## Pb5SSe2Te2 (C2/m), (010) surface, 4.4 Å film
DFT-r2SCAN results
average nearest-neighbor distance: 2.858 angstrom
slab thickness d between the centres of the outermost atoms: 2.405 angstrom
smallest interatomic separation: 2.729 angstrom

## LaAuGa2 (R-3m), neutral La vacancy, 32-atom cell
DFT-r2SCAN results
electronic DOS in a window of about ±0.4 eV centered on the Fermi energy: 0.463 states/eV per atom

## SiO2 (Ibam)
mBJ results
lowest photon energy hν with α ≥ 10 μm⁻¹: 10.20 eV
R(589 nm): 3.131 %
refractive index n (λ = 589 nm): 1.430
absorption index k at 589 nm: 0.000
refractive index n (λ = 193 nm): 1.497
absorption index k at 193 nm: 0.000
experiment: SiO2 (amorphous): refractive index 1.46 (infrared)

## orthorhombic FeAs2O (Pmc21, orthorhombic), neutral As vacancy (V_As) (4-fold site), 32-atom supercell, elemental reference states
r²SCAN+rVV10 results
defect formation enthalpy ΔH_f: 2.0 eV

## cubic HfIrCoIn (F-43m, cubic)
DFT (LDA) results
remark: doubtful: it includes the strain energy of another functional's geometry
formation enthalpy: -0.5 eV/atom

## D022 VAl3
PBEsol+DMFT results
maximum long-time d-shell magnetic moment in the paramagnetic phase: 0.164 μB
largest unscreened (instantaneous) d-shell local moment: 1.846 μB

## Ir3Rh3Co10 (C2)
DFT-r2SCAN results
volume: 12 Å³/atom

## YLuSc2In2O (Cmcm)
SevenNet-0 (machine-learned potential) results
Voigt–Reuss–Hill shear modulus: 21.63 GPa
polycrystalline Young's modulus (Hill): 59.07 GPa
maximum phonon frequency at Γ (simulation cell): 332.1 cm⁻¹
excess enthalpy over a mechanical mixture of I4/mmm Y2Sc2In2O and I4/mmm Lu2Sc2In2O: -5.652 meV per atom
isotropic Poisson ratio (VRH): 0.365
v_L (polycrystal): 4.028 km s⁻¹

## Ni9PbGe2 (P-3m1)
DFT-PBEsol results
Voigt–Reuss–Hill shear modulus: 82.87 GPa
polycrystalline Young's modulus (Hill): 218.4 GPa
maximum phonon frequency at Γ (simulation cell): 296.7 cm⁻¹
excess enthalpy over a mechanical mixture of Pm-3m Ni3Ge and Pm-3m Ni3Pb: 33.99 meV per atom
isotropic Poisson ratio (VRH): 0.318
v_L (polycrystal): 5.458 km s⁻¹

## MgIn2P2 (P63/mmc), (10-10) surface, 13.6 Å film
MS0 results
remark: doubtful: it includes the strain energy of another functional's geometry
surface energy: 1.1 J m-2

## orthorhombic KAu3Sn3 (Pmmn, orthorhombic)
DFT (LDA) results
electronic DOS in a window of about ±0.4 eV centered on the Fermi energy: 0.337 states/eV per atom

## xifengite (Fe5Si3), Ga incorporated on the Fe sublattice (Ga_Fe) (15-fold site), 1 out of 20
r²SCAN+rVV10 results
electronic DOS in a window of about ±0.4 eV centered on the Fermi energy: 0.625 states/eV per atom
spin polarization near E_F: -54.21 %
maximum atom-resolved spin moment: 2.320 μB

## K3Cu2F7 (I4/mmm), neutral K vacancy (12-fold site), 24-atom cell, from the pure elements
DFT (LDA) results
remark: doubtful: it includes the strain energy of another functional's geometry
defect formation enthalpy ΔH_f: 5.6 eV

## Ta2Fe3Co, (10-10) thin film, slab thickness of about 12 Å, indexed in the ordered cell, Fe atoms nearest the surface replaced with Mn
HSE03 results
total magnetic moment per atom: 1.5 μ_B/atom

## Y3Si (Pnma), neutral Y vacancy (3-fold site), 32-atom cell
SOGGA11 results
electronic DOS in a window of about ±0.4 eV centered on the Fermi energy: 1.193 states/eV per atom

## trigonal Ti4CuAl5 (P3m1, trigonal), Zn incorporated on the Al sublattice (Zn_Al) (site 4 of 5), 1 out of 20
DFT-PBEsol results
electronic DOS in a window of about ±0.4 eV centered on the Fermi energy: 0.788 states/eV per atom

## hexagonal Sc3Cu3SiGe2 (P-62m, hexagonal), (10-10)-oriented surface, t_film = 16.7 Å
DFT (LDA) results
electronic DOS in a window of about ±0.2 eV centered on the Fermi energy: 0.293 states/eV per atom

## trigonal Zn2Al3 (P-3m1, trigonal), (10-10)-oriented surface, t_film = 9.7 Å
rMS-RPBEl results
remark: doubtful: it includes the strain energy of another functional's geometry
surface energy: 0.9 J m-2

## SrO2 (Cmcm), Rb substituting for Sr, 1 in 12
r²SCAN+D3(BJ) results
net spin magnetic moment per cell: 1 μB
maximum atom-resolved spin moment: 0.291 μB

## tetragonal Zr2PdAu3 (P4mm, tetragonal), neutral B in an interstitial position (B_i), 24-atom supercell
r²SCAN-L results
electronic DOS in a window of about ±0.4 eV centered on the Fermi energy: 0.452 states/eV per atom

## monoclinic Sc3IrGa3 (C2/m, monoclinic)
mBEEF results
electronic DOS in a window of about ±0.4 eV centered on the Fermi energy: 0.656 states/eV per atom

## chalcopyrite CuGaTe2 (I-42d), Bi substituting for Ga, 1 in 8
r²SCAN+SOC results
calculated largest gap near E_F: 0.479 eV
calculated E_gap (HOMO-LUMO): 0.479 eV
experiment: undoped CuGaTe2 (chalcopyrite, I-42d): band gap 1.24 eV (direct)

## spinel Si3N4
AM05 results
electron effective mass m*: 0.38 mₑ
experiment: Si3N4 (amorphous): electron mass 0.5 m_e (film, approximate value)

## trigonal Ni2CuIn2 (P-3m1, trigonal), (10-10)-oriented surface, t_film = 3.6 Å
DFT-r2SCAN results
surface energy: 1.5 J m-2

## tetragonal Si4CGe3 (I-42m, tetragonal), (100)-oriented surface, t_film = 13.1 Å
DFT-r2SCAN results
surface energy: 1.5 J m-2

## orthorhombic VSnS4 (Pmn21, orthorhombic), ultrathin sheet, layer number N = 1
r²SCAN+D3(BJ) results
remark: doubtful
ionization energy: 6.2 eV

## α-OsP4, (010)-oriented surface, t_film = 18.7 Å
r²SCAN+SOC results
ionization energy: 5.5 eV

## tetragonal Mg2NbRh4In (P4/mmm, tetragonal), Ga incorporated on the In sublattice (Ga_In), 1 out of 4
DFT-HSE06 results
substitution energy E_sub: -0.4 eV

## tetragonal YScCu (P4/nmm, tetragonal)
PET-OMAD-S (machine-learned potential) results
frequency of the lowest Γ-point optical mode (negative values denote imaginary frequencies): 83.43 cm⁻¹

## hexagonal Au2Ga2Sn (P63/mmc, hexagonal), (0001)-oriented surface, t_film = 19.1 Å
HISS results
remark: doubtful: it includes the strain energy of another functional's geometry
surface energy: 0.8 J m-2

## Sr2ZrGeO6 (Fm-3m), Sn substituting for Ge, 1 in 4
DFT-PBEsol results
substitution energy E_sub: 1.0 eV

## monoclinic KNO2 (P21/c, monoclinic), (001)-oriented surface, t_film = 13.4 Å
DFT-HSE06 results
calculated minimum direct band gap: 4.616 eV